DFT results

| Formula | Space group | System | Method | Remark | Resistivity at 300 K [μΩ cm] |
|---|---|---|---|---|---|
| Ni2HfSi2 | #139 | uniaxially strained by -2% along [001] | PBEsol | - | 12.2 |
| Al5PtRu4 | #123 | - | r2SCAN | - | 11.8 |
| Heusler InCu2Y | - | - | r2SCAN | doubtful: two programs disagree under PBEsol | 17.1 |
| AuRu2Sc3 | #123 | - | r2SCAN | doubtful | 9.7 |